{"compound": "AlGa4P3Sb2", "space_group": "Cm, #8", "method": "GGA-PBEsol", "S-wave velocity of the polycrystalline material [km s⁻¹]": 2.995, "Θ_D (elastic) [K]": 347.2}
{"compound": "Bi2CuCs5", "space_group": "R-3m, #166", "system": "(11-20) face, 6.4 Å thin film", "method": "HSE", "theoretical minimum direct band gap [eV]": 0.486}
{"compound": "Mg3ZrCu4", "space_group": "R-3m", "system": "Ti substituting for Zr, 1 in 4", "method": "PET-MAD-S 1.6 (machine-learned potential)", "ΔE_sub [eV]": 0.21}
{"compound": "In2SiS3", "space_group": "P-1, #2", "system": "nanosheet, 2-layer slab", "method": "HSE", "E_vac − E_CBM [eV]": 2.69}
{"compound": "thenardite-type Cd2SiO4", "system": "V_Si^0, 28-atom host supercell", "method": "r²SCAN", "avg. 1NN radial relaxation around the defect (+ outward, − inward) [Å]": -0.001, "greatest distance moved by any host atom [Å]": 0.158}
{"compound": "CoTl3Cl5", "space_group": "I4/mcm, #140", "system": "V_Cl^0 (4-fold site), 36-atom host supercell", "method": "r²SCAN", "total magnetization of the cell [μB]": 11, "largest atomic spin magnetic moment [μB]": 2.400}
{"compound": "Ag2SrSbAs", "space_group": "P4/nmm, #129", "method": "HISS", "remark": "doubtful", "density of electronic states g(E) within roughly 0.2 eV on either side of the Fermi level [states/eV per atom]": 0.350}
{"compound": "FeCo2Pt", "space_group": "P4mm", "system": "(110) surface, 3.7 Å film", "method": "r²SCAN", "remark": "doubtful: it includes the strain energy of another functional's geometry", "surface energy [J/m²]": 2.23}
{"compound": "CrPdO4", "space_group": "Cmmm, #65", "system": "(100) face, 9.4 Å thin film", "method": "GGA-PBEsol", "work function Φ [eV]": 6.87}
{"compound": "Au18Pt2Pd13", "space_group": "C2, #5", "system": "dopants on mutually distant sites", "method": "HSE", "density of electronic states g(E) within roughly 0.4 eV on either side of the Fermi level [states/eV per atom]": 0.410}
{"compound": "ZnPd4Sc2Y", "space_group": "R-3m, #166", "method": "rev-vdW-DF2", "density of electronic states g(E) within roughly 0.4 eV on either side of the Fermi level [states/eV per atom]": 0.629}
{"compound": "MgS2", "space_group": "R-3m, #166", "system": "(11-20) face, 7.9 Å thin film", "method": "HSE06@PBE", "E_vac − E_CBM [eV]": 3.63}
{"compound": "Al2BeSiN4", "space_group": "I-42m, #121", "system": "Zn_Al, 1 out of 16", "method": "HSE", "theoretical max. energy gap near E_F [eV]": 3.963, "theoretical E_gap (HOMO-LUMO) [eV]": 0.000, "total magnetization of the cell [μB]": 1, "largest atomic spin magnetic moment [μB]": 0.137}
{"compound": "SrMoF6", "space_group": "R-3", "method": "r²SCAN", "remark": "doubtful: the run may have ended in a false, metastable or unconverged electronic or spin state", "density of electronic states g(E) within roughly 0.4 eV on either side of the Fermi level [states/eV per atom]": 0.461}
{"compound": "PdLa2O2", "space_group": "I4/mmm, #139", "system": "Gd_La, 1 out of 10", "method": "HSE", "ΔE_sub [eV]": 0.05}
{"compound": "YAsSe", "space_group": "Pnma, #62", "method": "r²SCAN", "cell volume per atom [A^3/atom]": 22.4}
{"compound": "ZnIn2S2Se2", "space_group": "P1", "system": "As substituting for S (site 2 of 2), 1 in 10", "method": "DFT-LDA", "remark": "doubtful: it includes the strain energy of another functional's geometry", "ΔE_sub [eV]": 2.17}
{"compound": "CrInScF6", "space_group": "C2, #5", "method": "r2SCAN+rVV10", "remark": "doubtful", "electron effective mass m* [m_0]": 3.23}
{"compound": "Mg2Ca6O", "space_group": "Fm-3m, #225", "method": "HSE", "theoretical band gap [eV]": 0.00}
{"compound": "Pt2Se3Te", "space_group": "Pm", "method": "HSE06+D3(BJ)", "density of electronic states g(E) within roughly 0.4 eV on either side of the Fermi level [states/eV per atom]": 0.207}
{"compound": "Zn3Hg3CdTe7", "space_group": "R3m, #160", "system": "Zn_Hg^0 (site 2 of 3), 42-atom host supercell", "method": "r²SCAN", "avg. 1NN radial relaxation around the defect (+ outward, − inward) [Å]": -0.154, "greatest distance moved by any host atom [Å]": 0.197}
{"compound": "RhHfAs", "system": "(10-10) thin film, around 11 Å in thickness, indices relative to the ordered structure's axes, outermost Hf exchanged for Cr", "method": "r²SCAN", "density of electronic states g(E) within roughly 0.2 eV on either side of the Fermi level [states/eV per atom]": 0.562, "spin polarisation of the electronic states near the Fermi level [%]": 0.35, "largest atomic spin magnetic moment [μB]": 3.699}
{"compound": "HgCu2SiS3Se", "space_group": "Cm, #8", "system": "(010) face, 3.9 Å thin film", "method": "HSE", "E_vac − E_VBM [eV]": 6.37}
{"compound": "Mn2CdBr6", "system": "nanosheet", "method": "GGA-PBEsol", "E_vac − E_VBM [eV]": 5.95}